First-principles data

orthorhombic Ba₃Ir₃In (Cmcm, no. 63)
functional: r²SCAN
reflectivity at 450 nm: 45 %
reflectivity at 550 nm: 44 %
reflectivity at 633 nm: 45 %
reflectivity at 650 nm: 45 %

hexagonal Co₆ZnP₄ (P6̄m2, no. 187)
functional: r²SCAN
E_form: -0.41 eV per atom